DFT results

r²SCAN gives Sr$_{2}$Mg$_{6}$Al in #12 an electrons per atom (filled shells, Al 3p) of 3.7 and a band centre from the Fermi level (filled shells, Al 3p) of -1.67 eV.
r²SCAN predicts that Gd3MgAlS7 in P63 has a bulk modulus of 62 GPa.
r²SCAN predicts that PdPtAu6 in P4/mmm has an elastic constant (C11) of 187 GPa, an elastic constant (C12) of 159 GPa, an elastic constant (C13) of 161 GPa, an elastic constant (C33) of 188 GPa, an elastic constant (C44) of 31.2 GPa and an elastic constant (C66) of 30.8 GPa.
r²SCAN+rVV10 shifted to the HSE06 gap gives EuAl$_{2}$Br$_{8}$ in #13 a refractive index at 589 nm (at 3° from a) of 1.74, a refractive index at 589 nm (nearly perpendicular to the ab plane) of 1.75 and a refractive index at 589 nm (along b) of 1.76.
r²SCAN+rVV10 gives C$_{16}$H$_{14}$F$_{3}$N$_{5}$O in #4 a hole mass (along b) of 14 m_e.
r²SCAN+rVV10 gives La$_{6}$CN$_{2}$ in #12 a magnetisation of 0.046 T and a spin polarisation at Fermi level of -26 %.
r²SCAN gives Ca$_{2}$RhCu$_{3}$Ga$_{4}$ in #115 an interband ε2 (0.5 eV) of 68, an interband ε2 (0.75 eV) of 68, an interband ε2 (1 eV) of 42, an interband ε2 (1.25 eV) of 31, an interband ε2 (1.5 eV) of 27 and an interband ε2 (2 eV) of 14.
r²SCAN gives Cu$_{6}$MnTaSe$_{8}$ in #216 a shear modulus of 21.9 GPa, a Young's modulus of 54.7 GPa, a Poisson ratio of 0.25, a density of 5.78 g/cm³, a hydrostatic bulk modulus of 36.5 GPa and a universal anisotropy index of 0.10.
r²SCAN predicts that V4ZnC2Sb in P-6m2 has a largest spin moment within a sphere of 0.67 μB.
r²SCAN gives MoRhIr$_{2}$ in #40 an electrons per atom (filled shells, Mo 4d) of 5.1, a band centre from the Fermi level (filled shells, Mo 4d) of -3.65 eV, an electrons per atom (filled shells, Rh 4d) of 8.2, a band centre from the Fermi level (filled shells, Rh 4d) of -3.55 eV, an electrons per atom (filled shells, Ir 5d) of 7.8 and a band centre from the Fermi level (filled shells, Ir 5d) of -4.02 eV.
r²SCAN gives LiCuMgS$_{2}$ in #49 an electrons per atom (filled shells, Cu 3d) of 9.7, a band centre from the valence band top (filled shells, Cu 3d) of -1.45 eV, an electrons per atom (filled shells, S 3p) of 5.2 and a band centre from the valence band top (filled shells, S 3p) of -2.60 eV.
r²SCAN gives Y$_{2}$Cr$_{4}$Ge$_{3}$C$_{3}$ in #15 a resistivity times mean free path along worst axis of 166 ×10⁻¹⁶ Ω m².